Compound  Space group  Method  Remark  Result
NaLiIrF6  P-31c, No. 163  r2SCAN  -  calculated band gap with spin-orbit coupling 0.82 eV
Ti3NbIn2N2  P3m1, No. 156  r2SCAN  -  shear modulus 96.5 GPa; Young's modulus 241 GPa; Poisson ratio 0.25; hydrostatic bulk modulus 158 GPa; universal anisotropy index 0.03
Rb2Cu(O2)Cl4  I4/mmm, No. 139  r2SCAN+rVV10  -  hole density of states mass 12 m_e; effective density of valence states at 300 K 1e+21 per cm³
ordered Ba0.8Sr0.2Te  R-3m, No. 166  r2SCAN + spin-orbit coupling  -  undoped Seebeck coefficient (c, 900 K) -303 μV/K
Sc2MgIr  P4/mmm, No. 123  r2SCAN  -  field gradient Vzz (Ir) -7.07 ×10²¹ V/m²; field gradient's asymmetry (Ir) 0.00; quadrupole coupling size (Ir) 139 MHz; highest NQR line (Ir) 69.7 MHz
CuAl3P2Se2  P-4m2, No. 115  r2SCAN  signs depend on the cell's orientation  second-harmonic coefficient (d31) 3.98 pm/V
NaAg2HfF8  P2/m, No. 10  r2SCAN+rVV10 shifted to the HSE06 gap  -  direct absorption at 589 nm 0.0061 per μm; efficiency of an ideal solar cell 0.5 μm thick by direct absorption 15.8 %
YAsTe  Pnma  r2SCAN + spin-orbit coupling  The undoped crystal's own electrons and holes change the coefficient by 10 μV/K or more up to 10²¹ per cm³ at 300 K, up to 10²¹ at 600 K and up to 10²¹ at 900 K, and the second set's often at heavier doping and lower temperature too. Those values, of which some even have their sign reversed, hang on the overlap, and on giving electrons and holes the same relaxation time. r2SCAN can close a real gap. HSE06 gives these bands no gap  undoped Seebeck coefficient (c, 300 K) 1 μV/K; undoped Seebeck coefficient (c, 600 K) -9 μV/K; undoped Seebeck coefficient (c, 900 K) -23 μV/K